Simulation summary

According to r²SCAN, a nearest-neighbor F(i)–Au(Si) pair in diamond cubic Si (charge 0, C1 symmetry, local vibrational mode: the only one found about its light atoms, mainly a stretch of Si-F) (remark: the ground state's spin is unsure; further local modes may be missing) has a harmonic wavenumber of 826 cm-1, a harmonic wavenumber (64-site cell, one k-point) of 813 cm-1 and a harmonic wavenumber (³⁰Si in place of ²⁸Si at a Si 1.61 Å from the defect's F) of 816 cm-1.
According to PBEsol, the band of the umbrella of CH3 bonded to C (one mode per cell) at the reacting site after the step O-H* + Si(nPr)(OMe)3 → O-Si(nPr)(OMe)2* + MeOH on amorphous SiO2 surface with 4.1 OH groups per nm² (computational cell 1.5 nm² in area) (remark: such values missed their lab check in r2SCAN+rVV10; one small patch, and a learned potential made the glass; the product may have lower forms) has a harmonic wavenumber of 1338 cm-1.
At the HSE06 at r²SCAN's lattice level, a nearest-neighbor C(Si)–Al(Si) pair in β-Si3N4 (charge -1, Cs symmetry, local vibrational mode: the 2nd highest of 2, in a phonon gap) (remark: its lab check passed, but had no case like this) shows a harmonic wavenumber of 790 cm-1.
According to r²SCAN+rVV10, the band of the bend of OH bonded to two Hf (the 3rd highest in wavenumber of 5 such; one mode per cell) at the reacting site after the step O-H* + HfBr4 → O-HfBr3* + HBr on hydroxylated monoclinic HfO2(-111), with 2.3 terminal OH and 2.3 bridging OH per nm² (1.3 nm² cell) (remark: such values missed their lab check in r2SCAN+rVV10; the product may have lower forms) has a harmonic wavenumber of 787 cm-1.